revPBE+D3(BJ) predicts that tetragonal GeO₂(100) surface (d_slab = 8.9 Å) has an E_vac − E_CBM of 6.1 eV.
MACE-MPA-0 (machine-learned potential) gives CeTiS₂ (R3̄m, #166) a ΔHf of -1.6 eV/atom.
PBEsol gives a (100)-oriented slab of ThCu₂Ge₂ (~8 Å thick, indexed on the ordered crystal's axes, outermost Cu replaced by Ag) a mean nearest-neighbour (NN) spacing of 2.585 angstrom, a thickness between the outermost atoms of 7.084 angstrom and a substituent–host NN distance in the slab of 2.514 angstrom.
PBE predicts that a Fe dopant on a Zn site (Fe(Zn)) in Li₂ZnSnSe₄ (I4̄, #82) (1/4 substitution) has a cell spin magnetic moment of 3.999 Bohr magnetons and a largest on-site spin moment of 3.245 Bohr magnetons.
PBE gives BaSrZr₂O₆(100) surface (I4̄2m, #121) (d_slab = 8.8 Å) an IP of 5.7 eV.
HSEsol predicts that chalcopyrite AgInSe₂(110) surface (d_slab = 6.4 Å) has an E_vac − E_CBM of 4.1 eV.
r2SCAN gives a sheet of CrOCl a largest on-site spin moment of 2.873 Bohr magnetons.
r²SCAN+rVV10 gives an As dopant on a Te site (As(Te)) (site 1 of 4) in W₃MoTe₈ (P6̄m2, #187) (12.5% As substitution) a theoretical E_LUMO − E_HOMO of 0.000 eV.
PET-MAD-S 1.6 (machine-learned potential) gives ZrWC (P3m1, #156) a cell volume per atom of 14 Å³ per atom.
PBE gives Mg₂Hg₂SeTe₃ (Pmm2, #25) a unit cell dimension a of 4.593 angstrom, a b-axis lattice constant of 9.200 angstrom, a unit cell dimension c of 6.392 angstrom, a ρ_calc of 5.605 g/cm³, a mean nearest-neighbour (NN) spacing of 2.748 angstrom and a mean Hg–neighbor distance (4 nearest neighbors) of 2.838 angstrom.
LDA predicts that TiV₂W₃N₆ (Imm2, #44) has a mean density of states in a window of roughly ±0.4 eV centred on EF of 0.368 states/eV per atom.
PBE+D3(BJ) gives Sn₂S₂SeTe (P3m1, #156) a unit cell dimension a of 3.803 angstrom and a unit cell dimension c of 11.99 angstrom.
When SiSe2 (phase not stated) is measured, the band gap is 2.4 eV. HSE06@PBE predicts that orthorhombic SiSe₂ has a theoretical largest Eg near the Fermi energy of 2.370 eV and a theoretical E_LUMO − E_HOMO of 2.370 eV.
PBEsol gives As substituting for S (site 3 of 5) in HfTi4S5Se5 (P3m1) (20% As) a mean density of states in a window of roughly ±0.4 eV centred on EF of 0.338 states/eV per atom.
PBEsol gives AlGaAs₂ (P3m1, #156) a unit cell dimension a of 4.011 angstrom, a unit cell dimension c of 6.601 angstrom, a ρ_calc of 4.452 g/cm³, a mean nearest-neighbour (NN) spacing of 2.460 angstrom and a mean Al–neighbor distance (4 nearest neighbors) of 2.459 angstrom.
PBEsol predicts that the (110) surface of rock-salt InN (Fm-3m) (9.8 Å film) has an E_vac − EF of 4.4 eV.
PBEsol gives TiNbGe₂(010) surface (Cmmm, #65) (d_slab = 9.4 Å) a surface energy γ of 1.3 J m-2.
PBE predicts that NaTa2O6 (Fd-3m) has a cell volume per atom of 16 Å³ per atom.
PBE predicts that ZrTiO₄(001) surface (P2₁, #4) (d_slab = 5.1 Å) has an IP of 4.5 eV.
PBEsol gives the (10-10) surface of InSn (P63/mmc) (15.9 Å film) a mean density of states in a window of roughly ±0.2 eV centred on EF of 0.575 states/eV per atom.
PBE gives the (11-20) surface of Zn3SSe2 (P3m1) (8.0 Å film) an IP of 5.8 eV.
PBEsol predicts that Li4CuAg3S4 (I-42m) has a bulk modulus B of 65 GPa.
PBE gives a (101̄0)-oriented slab of ZrGe (roughly 10 angstroms thick) a unit cell dimension a of 3.811 angstrom, a b-axis lattice constant of 6.848 angstrom, a mean nearest-neighbour (NN) spacing of 2.731 angstrom and a thickness between the outermost atoms of 8.435 angstrom.
PBE predicts that a (010) film of Ga3Sn (about 8 Å thick (on the ordered crystal's own axes), with Pb for the outermost Sn) has a mean density of states in a window of roughly ±0.2 eV centred on EF of 0.253 states/eV per atom.
HSE06 gives Mg₂SnO₄ (Pbam, #55) a theoretical direct band gap of 4.377 eV.
PBE predicts that WC-type NbN(112̄0) surface (d_slab = 8.8 Å) has a mean density of states in a window of roughly ±0.2 eV centred on EF of 0.552 states/eV per atom.
rev-vdW-DF2 gives Ge₂SSe (Pmc2₁, #26) a cell volume per atom of 22 Å³ per atom.
PBE gives TaCo₃Al₂ (Pmma, #51) a ΔHf of -0.4 eV/atom.
PBE gives MnNi₂(110) surface (I4/mmm, #139) (d_slab = 7.5 Å) a magnetization M of 1.6 μB per atom.
WC predicts that a (101̄0)-oriented slab of AuZnGa (~12 Å thick, indexed on the ordered crystal's axes, outermost Au replaced by Hg) has an E_vac − EF of 4.5 eV.
LDA gives Ga₂Al₃As₅(112̄0) surface (Cm, #8) (d_slab = 4.0 Å) an E_vac − E_CBM of 3.8 eV.
r2SCAN gives a neutral native Mg interstitial (Mgᵢ) in MgCoO₂ (Pc, #7) (32-atom host supercell) a cell spin magnetic moment of 0.000 Bohr magnetons and a largest on-site spin moment of 2.354 Bohr magnetons.